Calculated properties

According to HSE06, Br on O's site in bixbyite In2O3 (Ia-3) (charge +2, spin 1/2, about C1 symmetry, nucleus: In with 4 O at 2.05 to 2.13 Å and 1 Br at 2.48 Å, 2.54 Å from the atom with the most spin) has an indium-115 quadrupole coupling constant eQV_zz/h of 353 MHz, an EFG asymmetry parameter η of 0.35, a spin-up minus spin-down electron count in the atom's Voronoi cell of -0.002 electrons, a PAW-sphere s spin population of the atom of -0.001 electrons, a Np↑ − Np↓ in the atom's PAW sphere of -0.003 electrons and a d contribution to the site's PAW-sphere spin magnetisation of 0.001 electrons.